Calculated properties

Task: estimate the PW6B95-D3(BJ)//ωB97X-D3(BJ) result for the gas-phase oxygen transfer Rh(MeCp) + N2O → RhO(MeCp) + N2 (remark: the same calculation in ωB97M-V missed its lab check on activation energies; a far lower saddle may exist).
Answer: TS enthalpy relative to isolated reactants (triplet surface, T = 298 K) -32.6 kJ/mol

Q: What does HSE06 on r2SCAN geometries give for an O atom (bonded to 1 Ga and 3 Zn; 2.84 Å from the defect) at an O vacancy holding one H (charge +1; as H on metal; the missing O was bonded to 2 Ga and 2 Zn; nearest metals Zn at 1.7 Å, Ga at 1.9 Å, Ga at 2.3 Å, Zn at 2.4 Å and Ga at 3.4 Å) in non-crystalline In–Ga–Zn oxide with [In]:[Ga]:[Zn] = 1:3:2 (remark: such values missed their lab check; a learned potential made the glass)?
A: The ¹⁷O quadrupole coupling C_Q (eQV_zz/h) is 3.31 MHz.

Task: estimate the DD-r2SCAN result for nitrogen incorporated on the oxygen sublattice (N(O)) in rutile stannic oxide (net spin 2 μB at charge +3 and 1 μB at charge +2) (remark: it has rearranged away from the named sites; one charge is never the lowest (negative U)).
Answer: ΔQ (+3/+2) 3.44 amu^½ Å and maximum ionic displacement between the +3 and +2 charge states 0.31 Å

Q: What does r2SCAN give for TiO2 (space group P42/mnm) (rutile-type structure, in shear on (010) along [001], other stresses relaxed) (remark: not checked against measurements; approximate; only a few wavevectors were tested)?
A: The critical true stress σc (phonon instability occurs first) is 2.95 GPa and the engineering shear strain at which the crystal first becomes unstable is 2.3 %.

Task: estimate the RPBE on r2SCAN geometries result for an Li atom inserted into amorphous W39Si23N38 (relaxed from the largest voids, mean over sites) (remark: the same calculation in r2SCAN missed its lab check; a learned potential made the glass; the glass settled further at some sites; single hops understate the barrier to diffusion).
Answer: lowest single-hop migration barrier 0.69 eV and transition-state solution energy for the easiest hop, relative to bulk lithium -0.43 eV

Task: estimate the HSE06 result for the lutetium-vacancy pair (Lu(Hf)–V(O)) in monoclinic hafnium dioxide (charge 0, spin 1/2, on the O site with 3 Hf at a mean 2.08 Å, about C1 symmetry, nucleus: Hf with 6 O at 2.04 to 2.23 Å, 3.44 Å from the atom with the most spin) (remark: hardly checked against measurements for such a metal; the orbital term is left out, and may be large; the isotropic part lacks core polarization).
Answer: A_iso(¹⁷⁷Hf) 82.2 MHz and ¹⁷⁷Hf dipolar HFC A_dip (A∥ = A_iso + 2A_dip) 10.0 MHz

Q: What does LAK on r2SCAN geometries give for an O atom (bonded to 1 In, 1 Ga and 1 Zn at 1.80 to 2.12 Å) in non-crystalline In–Ga–Zn oxide with [In]:[Ga]:[Zn] = 1:1:2 (defect-free, quenched sample 7) (remark: such values missed their lab check; a learned potential made the glass)?
A: The ¹⁷O quadrupole coupling C_Q (eQV_zz/h) is 4.89 MHz.

Q: What does ωB97M-V/C-PCM//B3LYP-D4 give for Ge–Ge bond scission in Ge(OH)3-GeH3 (Ge cluster model) by aqueous HF2⁻ in the presence of NH4⁺ (3 further explicit waters, etchant at 1 mol/L, its parts already together, an alternative to the lowest path found, direct path with no adduct) (remark: this method missed its lab check; ωB97M-V's barriers for Ge and SiGe are far above those from measured etch rates)?
A: The ΔG‡ at 25 °C (maximum rise in G from the reactants or any prior minimum) is 147.1 kJ/mol.